Simulation summary

Formula; Space group; Method; E_f [eV/atom]
MgMn8Si10O30; P1; r2SCAN+U; -2.7
ZrFe3Ge2; P6_3/mmc; DFT-r2SCAN; -0.3